{"compound": "rhombohedral bismuth ferrite", "system": "[0001] axis strained uniaxially by -1.5%", "method": "TM", "largest spin moment on one atom [μB]": 3.754, "energy relative to the unstrained cell [meV/atom]": 1.358, "uniaxial stress, positive in tension [GPa]": -2.027, "experiment": "unstrained BiFeO3 (R3c): ordered moment = 3.8 μB (for Fe, approximate)"}
{"compound": "Zn2InSb2", "space_group": "#164", "method": "r2SCAN+SOC", "volume [Å³ per atom]": 25.0}
{"compound": "Mg2BN2Br", "space_group": "#15", "method": "DFT (r2SCAN)", "computed band gap [eV]": 3.97}
{"compound": "NaCaSeCl", "space_group": "#160", "method": "PET-OMat-S (machine-learned potential)", "shear modulus (Hill average) [GPa]": 11.45, "Young's modulus (Hill average) [GPa]": 29.79, "elastic constant C11 [GPa]": 53.45, "elastic constant C12 [GPa]": 18.17, "elastic constant C13 [GPa]": 13.88, "elastic constant C33 [GPa]": 33.01}